Computed values

r2SCAN+rVV10 gives monoclinic KSbP₂Se₆ in P2₁, #4 a static permittivity of 12.
HSE06 gives V2O5 in P4/nmm a calculated band gap of 2.4 eV. In experiments on V2O5 (Pmmn), the band gap is 2.2 eV (indirect).